crystal; space group; system; functional; remark; substitutional energy [eV]
Ba2As; No. 139; substitutional Pb on the As site, 1 in 10; DFT-PBEsol; -; 1.32
Tl4ZrTe4; C2/m; Sb substituting for Te (next to 4 Tl and 2 Zr), 1 in 12; r2SCAN+rVV10+SOC; doubtful: it includes the strain energy of another functional's geometry; 1.25
Heusler Ni2LiGe; No. 225; substitutional Mn on the Ni site, 1 in 16; hybrid DFT (HSE06); doubtful: the cells may be in different spin or electronic states, so their differences needn't come from the stated change; -0.72
Ta4CN3; No. 187; substitutional As on the N site (site 1 of 2), 1 in 12; MS-B86bl; -; 4.38